When trigonal Ba$_{2}$PbCl$_{6}$ [P31c] is calculated with r2SCAN+rVV10, the volume is 28.3 Å³ per atom.